DFT results

NH<sub>2</sub> on α-cristobalite SiO<sub>2</sub> (101) with 4.9 F per square nanometre, molecularly adsorbed at 0.61 per nm²; rev-vdW-DF2//r2SCAN+rVV10 (remark: not checked against measurements); E<sub>ads</sub> (negative for stable adsorption) -0.25 eV